Computed values

1. bcc tantalum metal, substitutional W atom, site fraction 1/32: MACE-MPA-0 (machine-learned potential) substitution energy -0.2 eV
2. CoAg (R-3m), (11-20) surface, 6.8 Å film: WC magnetic moment 0.9 μB per atom